crystal; system; method; bond order between silver and chlorine from Wiberg analysis
[AgCl3]2− in water; trigonal planar, singlet; ωB97M-V/SMD//B3LYP-D4 with no outer waters; 0.21